crystal & symmetry & theory & result \\
\hline
Cd3ZnS3Te & Cm & GGA-PBEsol & G$_{H}$ 18.08 GPa; aggregate Young's modulus Y (VRH) 48.97 GPa; Poisson's ratio (Voigt–Reuss–Hill average) 0.354; longitudinal wave velocity of the polycrystalline aggregate 3.955 km s⁻¹; polycrystalline transverse sound velocity 1.879 km s⁻¹ \\
monoclinic Al$_{7}$Co$_{2}$Fe$_{2}$ & C2/m, monoclinic & EAM (force field) & G$_{H}$ 22.99 GPa; aggregate Young's modulus Y (VRH) 63.39 GPa; Poisson's ratio (Voigt–Reuss–Hill average) 0.379; longitudinal wave velocity of the polycrystalline aggregate 5.308 km s⁻¹; polycrystalline transverse sound velocity 2.347 km s⁻¹; elastic Debye temperature θ$_{D}$ 318.9 K \\